V₄Be₂C₅ [#164]
functional: linear response in r2SCAN
EPC constant λ: 0.57

Pd3Te4 [Fd-3m]
functional: linear response in r2SCAN
EPC constant λ: 0.45

RhGa₅ [#140]
functional: linear response in PBEsol
EPC constant λ: 0.69

ZrNbC2 [P4/nmm], spin-orbit: if heavy
functional: linear response in r2SCAN
EPC constant λ: 1.15

Ni5Si3 [P63/mcm]
functional: linear response in r2SCAN
EPC constant λ: 0.31

Zr₂Nb₂In [#129]
functional: linear response in r2SCAN
EPC constant λ: 1.12

NiCu₃Be₄ [#229], spin-orbit: if heavy
functional: linear response in r2SCAN
EPC constant λ: 0.35

MgAl₇ [#225], spin-orbit: if heavy
functional: linear response in r2SCAN
EPC constant λ: 0.37

Zr₄Mo₄GeSiC₆ [#187]
functional: linear response in r2SCAN
EPC constant λ: 1.85

TaNb6Al [I4/mmm]
functional: linear response in r2SCAN
EPC constant λ: 0.99

Sc₃Zr₅N₈ [#166]
functional: linear response in r2SCAN
EPC constant λ: 0.65

Hf₅NbN₆ [#12]
functional: linear response in r2SCAN
EPC constant λ: 1.09